Compound; Space group; Theory; Theoretical bandgap energy [eV]
monoclinic Sr₂ScSbO₆; -; an optimally tuned hybrid with spin-orbit coupling; 6.6
Cs2NaInF6; Fm-3m; an optimally tuned hybrid with spin-orbit coupling; 10.6